DFT results

At the RPBE//rev-vdW-DF2 level, the reaction H2* → 2 H* on Ru(0001) precovered with 1.3 dmpd per nm² (1.59 nm² cell, dmpd: 2,4-dimethylpentadienyl) (remark: not checked against measurements) shows a ΔE$_r$ (each adsorbed species calculated separately) of -0.53 eV.
According to r2SCAN+rVV10, the reaction MoO2Cl2 → MoO2Cl* + Cl* at a full inhibitor layer of bis(dimethylamino)dimethylsilane (bound by SiMe2(NMe2)2 → SiC6H17N2* + ½ H2; 2.0 per nm²), less one molecule per cell, on bare Mo(110) (1.54 nm² cell) (remark: not checked against measurements) has an adsorbed-product state energy with respect to the isolated reactants of -5.49 eV.
According to r2SCAN+rVV10, the reaction O-H* + Mo(NtBu)2(NMe2)2 → O-Mo(NtBu)2(NMe2)* + HNMe2 (Mo(NtBu)2(NMe2)2 = bis(tert-butylimido)bis(dimethylamido)molybdenum) at a full inhibitor layer of bis(dimethylamino)dimethylsilane (bound by SiMe2(NMe2)2 + H* → SiC4H12N* + C2H7N; 2.1 per nm²), less one molecule per cell, on amorphous SiO$_2$ surface with an OH density of 4.1 nm⁻² (slab cell with a surface area of 1.45 nm²) (remark: not checked against measurements; one patch of a glass that a learned potential made; the reference layer relaxed to a lower form; the slab has a lower form) has an adsorbed-product state energy with respect to the isolated reactants of -1.26 eV and a reaction energy from the separated reactants to the separated products of -0.75 eV.
According to rev-vdW-DF2, the bond scission of adsorbed N$_2$H$_4$ that gives NH$_2$NH* and H* on tungsten (110) (remark: not checked against measurements) has a ΔE$_r$ (each adsorbed species calculated separately) of -1.33 eV.
At the RPBE//rev-vdW-DF2 level, the reaction O3* → O2* + O* on Ir(111) (remark: not checked against measurements) shows a ΔE$_r$ (each adsorbed species calculated separately) of -2.12 eV.